First-principles data

Q: What does r2SCAN+rVV10 give for Ba2NbN3 (C2/c, #15)?
A: The bulk modulus is 71 GPa.